Computed values

With optB88-vdW, we obtain for Ge2Se3Sn2Te5 (P1) (remark: doubtful: it includes the strain energy of another functional's geometry) a formation enthalpy of -0.09 eV/atom.

Calculations on gupeiite (Fe3Si) (uniaxial strain ∥ [001]: -2.4%) with MVS yield a total magnetic moment per atom of 1.79 μ_B/atom. Experimentally, unstrained Fe3Si (DO3, Fm-3m) has a saturation moment per atom of 1.2 μB (extrapolated to 0 K).

With LDA, we obtain for AsIn2Sb (P3m1) a formation enthalpy of -0.12 eV/atom.

Calculations on Y4As3S (Cmmm) with PET-OMAD-S (machine-learned potential) yield a formation enthalpy of -1.77 eV/atom.

With HSE06+BSE, we obtain for HfO6Sc2Sr (P-3m1) a ground-state direct-exciton binding energy of 0.736 eV, a first bright exciton energy EX of 4.141 eV and a refractive index at 589 nm including excitonic effects of 2.026.

With evGW@r2SCAN, we obtain for AlP (P42/mnm) (-1.5% biaxial strain in the (100) plane) a theoretical smallest direct gap of 3.199 eV. In the lab, unstrained AlP (F-43m) shows a smallest direct gap of 3.6 eV (298 K).

With PBEsol, we obtain for Al2As4In5P3 (R3m) (sheared by +4.5% between the [1-100] and [0001] axes) (remark: without LO-TO splitting) a highest-frequency Γ mode without LO–TO splitting of 426 cm^-1.

Calculations on Cd2ClI5Mn (Cm) (+3% [100] uniaxial strain, lateral dimensions fixed) with DSH yield a total magnetic moment per atom of 0.56 μ_B/atom.